Computed values

With r2SCAN on r2SCAN+rVV10 geometries, we obtain for a surface Co atom (bonded to H and 9 Co, and to B of the adsorbate; 0.1 Å above the adsorbate-free surface's top heavy atom; one of 2 alike) beside the adsorbed product of the step BH3 → BH2* + H* on bare (0001)-oriented cobalt surface (surface coverage 1.19 nm⁻²) (remark: the product may have lower forms) an atoms-in-molecules (AIM) charge on Co in the ground state of 0.07 e, a Bader atomic charge q(Co) in the core-hole final state, hole charge counted of -0.04 e, a ground-state μ_spin(Co) of 1.63 μB, a local spin magnetic moment on Co in the core-hole state of 0.32 μB and a full span of initial-state Co 2p3/2 XPS shifts within the set of like atoms (highest − lowest) of 0.13 eV.